Calculated properties

Calculations on La5NO2Se2S2 [C2/m] with SevenNet-0 (machine-learned potential) yield an average volume per atom of 23.1 Å3/atom.
Calculations on Pt3Rh [R-3m] with MACE-MPA-0 (machine-learned potential) yield an average volume per atom of 15.3 Å3/atom.
Calculations on HfSi6C7 [Imm2] with DFT-PBEsol yield an average volume per atom of 11.0 Å3/atom.
With DFT-PBEsol, we obtain for ZrAl2O5 [Cmcm] an average volume per atom of 11.1 Å3/atom.
Calculations on Sc2InLa5O12 [P1] with DFT-r2SCAN yield an average volume per atom of 15.9 Å3/atom.
Calculations on PbSiGe16C2 [Pm] with GFN1-xTB (tight binding) yield an average volume per atom of 22.7 Å3/atom.
With DFT-PBEsol, we obtain for Pd3Fe8V [Pmmm] (remark: doubtful) an average volume per atom of 12.3 Å3/atom.
With DFT-PBEsol, we obtain for Pt4Rh4Ti3ScMg4 [P-42m] an average volume per atom of 15.1 Å3/atom.
Calculations on AuScY2 [Imm2] with DFT-r2SCAN yield an average volume per atom of 26.0 Å3/atom.
With DFT-PBEsol, we obtain for VWRu2Ni4Si10 [C2] an average volume per atom of 13.9 Å3/atom.
Calculations on PtRbO6I [P312] with r²SCAN+D3(BJ) yield an average volume per atom of 16.3 Å3/atom.
With DFT-PBEsol, we obtain for RhNi4Cu4 [I4/mmm] an average volume per atom of 11.1 Å3/atom.